## monoclinic ZrO2 (P21/c), Sc on Zr's site next to Y on Zr's site, charge -1, spin 1/2, about C1 symmetry, nucleus: Zr with 7 O at 2.06 to 2.29 Å, 4.88 Å from the atom with the most spin
DD-PBE0 on HSE06 geometries results
remark: this charge is never the stable one; the isotropic part is numerically unsure by about 3 MHz; the isotropic part lacks core polarization
⁹¹Zr Fermi contact term A_iso: -0.93 MHz

## GaN(0001) with OH on 75% and H2O on 25% of the top-layer Ga atoms, reaction O-H* + TiCl4 → O-TiCl3* + HCl (first ligand exchange), cell cross-section 1.05 nm² parallel to the surface
r2SCAN+rVV10 results
remark: other bonds change too; the polar slab has an unscreened field
new Ti-O bond length in the product: 1.78 Å

## bare TiN(100), ordered monolayer of the alcohol C4H10O (R-OH → RO* + ½ H2, R = butyl)
r2SCAN+rVV10 on rev-vdW-DF2 geometries results
remark: not checked against measurements; a small difference, which magnifies errors
grafting energy per additional molecule between grafting densities of 3.20 and 3.74 nm⁻² (negative = favourable): -1.5 eV
grafting energy per additional molecule between grafting densities of 3.74 and 4.48 nm⁻² (negative = favourable): -1.6 eV

## m-ZrO2 (001) slab in vacuum (P21/c, 6 cation layers), 1 Hf_Zr in a bare 2×1 cell of 54 Å², dopants in the innermost layers
r2SCAN+rVV10 results
remark: not checked against measurements
solution energy (taking up monoclinic HfO2 and giving off monoclinic ZrO2): 0.024 eV per Hf
absolute change in vacuum-level offset upon doping: 0.01 eV

## WC (P-6m2), WC-type structure, under a constant hydrostatic pressure of 8 GPa, in tension along [0001], other stresses relaxed, stress and strain counted from the hydrostatic state
r2SCAN meta-GGA results
enthalpy per atom at 1% tensile strain relative to zero strain: 3.1 meV per atom
enthalpy per atom at 2.5% tensile strain relative to zero strain: 18.7 meV per atom
enthalpy per atom at 5% tensile strain relative to zero strain: 71.3 meV per atom
enthalpy per atom at 7.5% tensile strain relative to zero strain: 152.8 meV per atom
enthalpy per atom at 10% tensile strain relative to zero strain: 258.6 meV per atom
enthalpy per atom at 12.5% tensile strain relative to zero strain: 384.9 meV per atom

## a-GaZnO (Ga:Zn = 2:1), Ga atom (bonded to 4 O; 3.68 Å from the defect) at an O vacancy (charge +2; the missing O was bonded to 3 Ga; nearest metals Ga at 2.5 Å, Ga at 3.3 Å, Zn at 3.3 Å, Zn at 3.4 Å and Ga at 3.5 Å)
r2SCAN meta-GGA results
remark: not checked against measurements; a learned potential made the glass; includes a lasting rearrangement of the glass; without the cell's charged background, about 0.2 eV higher per unit of positive charge; with the core hole its sign may differ
initial-state Ga 1s core-level shift (CLS) from the mean Ga binding energy in the defect-free film: -0.07 eV
defect-induced initial-state shift in the Ga 1s binding energy of the same atom: -0.04 eV

## clean Ni(111) surface, Cl atom (in ClMoO2; bonded to Mo) of reacted MoO2Cl2 (split into ClMoO2 (on Ni) and Cl (on Ni)), θ = 1.20 nm⁻²
PBEsol ΔSCF on r2SCAN+rVV10 geometries results
remark: its lab check passed, but had no case like this; other products may be lower
Cl 2p3/2 binding energy (referenced to the Fermi level, calibrated to one measured line): 198.46 eV

## aqueous oxidation of the Ge-Ge bond of Ge(OH)2-Ge on an edge of a ten-atom cage cut from germanium and capped with H, as on a (100) face (a cluster model of germanium) by HO2⁻, reactants plus 3 explicit H2O, etchant conc. 1 M, multistep oxidative route
ωB97M-V/C-PCM//B3LYP-D4 results
remark: this method missed its lab check; ωB97M-V's barriers for Ge and SiGe are far above those from measured etch rates
effective activation Gibbs energy at 25 °C (maximum rise above the lowest preceding minimum, reactants included): 62.5 kJ/mol
log10(k_Eyring/s⁻¹) per bond at 25 °C with 1 mol/L etchant: 1.9